DFT results

the gas-phase ion-pair formation e⁻ + C2F5CN → CF2CN⁻ + CF3⁺ + e⁻, parent molecule: pentafluoropropionitrile | B2GP-PLYP-D3(BJ)//ωB97X-D3(BJ) (remark: not checked against measurements) | thermochemical threshold energy at 0 K: 10.77 eV
decomposition of surface-bound MoO2Cl2 to surface-bound MoOCl2 and O on Mo(110) with 10.7 coadsorbed NH per nm², in-plane cell area 1.12 nm² | harmonic transition-state theory on rev-vdW-DF2 (remark: this method missed its lab check on clean surfaces' barriers; the layer rearranges into a higher form than its reference, and a lower one may exist; may be too fast, as any rise to the separated fragments isn't counted) | log10 of the forward rate constant in s⁻¹ (200 °C): 2.9 | log10 of the forward rate constant in s⁻¹ (300 °C): 4.7 | log10 of the forward rate constant in s⁻¹ (400 °C): 6.0 | log10 of the reaction probability per collision from the gas (300 °C, if the layer doesn't block it): 0.0
magnesium oxide [Fm-3m], H interstitial defect | r²SCAN | Bader charge of the H atom (defect charge +1): 0.50 e | Bader charge of the H atom (defect charge -1): -0.83 e
amorphous SiO2 with 4.1 OH per nm², MoO2Cl2 adsorbed on a full inhibitor layer of pinacolborane (bound by HBpin + H* → BC6H12O2* + H2; 2.8 per nm²), 1.45 nm² cell, gas at 10 Pa | transition-state theory on ωB97M-V//r2SCAN+rVV10 (remark: not checked against measurements; one patch of a glass that a learned potential made; the reference layer relaxed to a lower form; the slab has a lower form; with estimated vibrations) | log10 of the equilibrium fractional coverage by the intact molecule, ignoring reactions (400 °C): -9.5
amorphous In-Ga-Zn-O (In:Ga:Zn = 2:1:1), Zn atom (bonded to 4 O at 1.90 to 2.08 Å), defect-free, melt-quenched sample 7 | r²SCAN (remark: such values missed their lab check; a learned potential made the glass) | quadrupole coupling C_Q of ⁶⁷Zn: -21.2 MHz | field-gradient asymmetry η: 0.71
Σ41 (443)[1-10] symmetric tilt grain boundary in CsCl-type NiAl | GGA-PBEsol (remark: not checked against measurements) | grain boundary energy: 0.884 J/m²
loss of CO from gas-phase MoBr2(CO)2⁺ to form MoBr2(CO)⁺ | ωB97M-V//ωB97X-D3(BJ) (remark: not checked against measurements) | dissociation energy at 0 K: 1.42 eV
amorphous Al2O3 film surface with an areal OH density of 7.2/nm², reaction O-H* + MoO2Cl2 → O-MoO2Cl* + HCl at a full inhibitor layer of methanethiol (bound by MeSH + OH* → CH3S* + H2O; 4.5 per nm²), A = 1.11 nm² per cell | HSE06-D3(BJ)//r2SCAN+rVV10 (remark: not checked against measurements; one patch of a glass that a learned potential made; the slab has a lower form) | transition-state energy (relative to the separated reactants): 0.23 eV | activation barrier (from the adsorbed state): 1.63 eV | reaction energy (from the separated reactants to the adsorbed products): -0.64 eV | reaction energy (from the separated reactants to the separated products): -0.31 eV